{"formula": "monoclinic InGaAl2Se5S", "sg": "Pm", "xc": "r²SCAN+D3(BJ)", "remark": "doubtful: it includes the strain energy of another functional's geometry", "mixing enthalpy with respect to Pm InGaAl2Se6 and Pm InGaAl2S6 [meV atom⁻¹]": 13.27}